Computed values

When hexagonal LiO (space group P-6m2, #187) is calculated with DFT (r2SCAN), the relative permittivity εr (electronic contribution, averaged over directions) is 2.739, the n∞ (orientational average) is 1.655 and the birefringence (ne − no) is 0.291.

We ran DFT (r2SCAN) on orthorhombic NaHCl2 (space group Pnnm, #58) and found that its relative permittivity εr (electronic contribution, averaged over directions) is 2.434 and its n∞ (orientational average) is 1.560.

When monoclinic Mg2CdZnS4 (space group Cm, #8) is calculated with r2SCAN+D3(BJ)-ATM, the relative permittivity εr (electronic contribution, averaged over directions) is 4.520 and the n∞ (orientational average) is 2.126.

When orthorhombic Ca2ThTe3S (space group Amm2, #38) is calculated with DFT (r2SCAN), the relative permittivity εr (electronic contribution, averaged over directions) is 5.840 and the n∞ (orientational average) is 2.417.

We ran DFT (r2SCAN) on ZnGa2S2Te2 (space group P1) and found that its relative permittivity εr (electronic contribution, averaged over directions) is 7.314 and its n∞ (orientational average) is 2.704.

We ran DFT-PBEsol on triclinic Sr4Zr3PbO12 (space group P-1, #2) and found that its relative permittivity εr (electronic contribution, averaged over directions) is 4.854 and its n∞ (orientational average) is 2.203.

We ran r2SCAN+D3(BJ)-ATM on CsKSb2SSe3 (space group P1) (-2.25% biaxial strain in the (001) plane) and found that its relative permittivity εr (electronic contribution, averaged over directions) is 5.294 and its n∞ (orientational average) is 2.301.

When orthorhombic Cs2MgI3Cl (space group Immm, #71) is calculated with DFT-PBEsol, the relative permittivity εr (electronic contribution, averaged over directions) is 3.400 and the n∞ (orientational average) is 1.844.

When rhombohedral LaYLuAlO6 (space group R3, #146) is calculated with DFT-PBEsol, the relative permittivity εr (electronic contribution, averaged over directions) is 4.580, the n∞ (orientational average) is 2.140 and the birefringence (ne − no) is -0.115.

We ran DFT (r2SCAN) on tetragonal LiGaS2 (space group I-42d, #122) and found that its relative permittivity εr (electronic contribution, averaged over directions) is 4.569, its n∞ (orientational average) is 2.138 and its birefringence (ne − no) is 0.063.

When monoclinic MgV2S2O4 (space group C2/m, #12) is calculated with DFT-PBEsol, the relative permittivity εr (electronic contribution, averaged over directions) is 5.979 and the n∞ (orientational average) is 2.445.

We ran DFT (r2SCAN) on tetragonal K2SrSnTe4 (space group I-42m, #121) ([100] axis strained uniaxially by -1.5%) (remark: doubtful) and found that its relative permittivity εr (electronic contribution, averaged over directions) is 6.005 and its n∞ (orientational average) is 2.450.